DFT results

compound & functional & remark & hole barrier [eV] \\
\hline
amorphous Ta0.8Zr0.2O2.4 on GaN & r²SCAN with hybrid band edges & a learned potential made the glass & 1.094 \\
Be₀.₉Ta₀.₁O₁.₁₅/4H-SiC interface & r²SCAN with hybrid band edges & a learned potential made the glass & 2.656 \\
V₃Ba on a SiO₂ substrate & r²SCAN with HSE06 band edges & a learned potential made the glass; doubtful & 6.543 \\
crystalline Nb₃Ru on a HfO₂ substrate & r²SCAN with HSE06 band edges & a learned potential made the glass; doubtful & 3.888 \\
crystalline MoTa on an Al₂O₃ substrate, with 4.5 O/nm² at the interface & r²SCAN with HSE06 band edges & a learned potential made the glass; doubtful & 3.954 \\
crystalline Ti3ZrN4 on amorphous HfSiO4 with 2 O/nm² between them & r²SCAN with HSE06 band edges & a learned potential made the glass; doubtful & 4.331 \\
crystalline TiWC₂ on a HfO₂ substrate, with 2 O/nm² at the interface & r²SCAN with HSE06 band edges & a learned potential made the glass; doubtful & 3.122 \\
crystalline Ti₃Nb on an Al₂O₃ substrate & r²SCAN with HSE06 band edges & a learned potential made the glass; doubtful & 4.601 \\
Al₃Ir on a HfSiO₄ substrate & r²SCAN with HSE06 band edges & a learned potential made the glass; doubtful & 4.857 \\
Al₃Mg on a HfO₂ substrate & r²SCAN with HSE06 band edges & a learned potential made the glass; doubtful & 4.479 \\
crystalline Mo₃TaN₄ on a HfSiO₄ substrate, with 7 O/nm² at the interface & r²SCAN with HSE06 band edges & a learned potential made the glass; doubtful & 3.018 \\
crystalline Zr3TaN4 on amorphous Al2O3 with 4.5 O/nm² between them & r²SCAN with HSE06 band edges & a learned potential made the glass; doubtful & 3.746 \\
crystalline Ni₃Nb on an Al₂O₃ substrate, with 2 O/nm² at the interface & r²SCAN with HSE06 band edges & a learned potential made the glass; doubtful & 3.739 \\
B₀.₉Nb₀.₁O₁.₆/4H-SiC interface & r²SCAN with hybrid band edges & a learned potential made the glass & 3.495 \\
PbTa on amorphous SiO2 & r²SCAN with HSE06 band edges & a learned potential made the glass; doubtful & 5.141 \\
crystalline Mo₃VC₄ on a HfO₂ substrate & r²SCAN with HSE06 band edges & a learned potential made the glass; doubtful & 3.647 \\
crystalline Pt₃Sc on an Al₂O₃ substrate & r²SCAN with HSE06 band edges & a learned potential made the glass; doubtful & 3.662 \\
largely disordered PbY on an Al₂O₃ substrate, with 2 O/nm² at the interface & r²SCAN with HSE06 band edges & a learned potential made the glass; doubtful & 4.751 \\
amorphous Tm0.7La0.3O1.5 on GaN & r²SCAN with hybrid band edges & a learned potential made the glass; 4f levels left out & 0.856 \\
amorphous Al0.5Si0.5O1.5N0.17 on 4H-SiC & r²SCAN with hybrid band edges & a learned potential made the glass & 2.636 \\
La₀.₆Al₀.₄O₁.₅/GaN interface & r²SCAN with hybrid band edges & a learned potential made the glass & 1.02 \\
PbS(100) contacted by MoC(101̄0) & r²SCAN+rVV10 with HSE06 band edges & this method failed a lab check: a barrier's change between two metals on one substrate & 0.17 \\
PbF₂(110) contacted by HoAs(100) & r²SCAN+rVV10 with HSE06 band edges & this method failed a lab check: a barrier's change between two metals on one substrate; 4f levels left out & 4.52 \\
crystalline MoAlN2 on amorphous ZrO2 with 4.5 O/nm² between them & r²SCAN with HSE06 band edges & a learned potential made the glass; doubtful & 3.116 \\
amorphous Ta0.7Si0.3O2.35 on 4H-SiC & r²SCAN with hybrid band edges & a learned potential made the glass & 2.485 \\
amorphous Al0.9Ga0.1O1.5 on GaN & r²SCAN with hybrid band edges & a learned potential made the glass & 1.305 \\
Ni₃In on an Al₂O₃ substrate & r²SCAN with HSE06 band edges & a learned potential made the glass; doubtful & 4.313 \\
W₃Pt on a ZrO₂ substrate & r²SCAN with HSE06 band edges & a learned potential made the glass; doubtful & 3.72 \\
Ta₃Ba on a SiO₂ substrate & r²SCAN with HSE06 band edges & a learned potential made the glass; doubtful & 6.224 \\
crystalline Ta₃NbN₄ on an Al₂O₃ substrate, with 7 O/nm² at the interface & r²SCAN with HSE06 band edges & a learned potential made the glass; doubtful & 2.604 \\
amorphous Ca0.7Al0.3O0.84N0.21 on GaN & r²SCAN with hybrid band edges & a learned potential made the glass & -0.525 \\
La₀.₇Al₀.₃O₁.₅/GaN interface & r²SCAN with hybrid band edges & a learned potential made the glass & 0.639 \\